With DFT (r2SCAN), we obtain for an added hydrogen atom in amorphous W36Si14N50 (average over simulation cells, lowest-energy site half occupied, in equilibrium with H2 treated as an ideal gas) (remark: not checked against measurements; a site's energy may be too low, if the glass itself settled; a learned potential made the glass) a log10 gas pressure (bar, 25 °C) of -8.1, a log10 gas pressure (bar, 100 °C) of -5.1 and a log10 gas pressure (bar, 400 °C) of 0.3.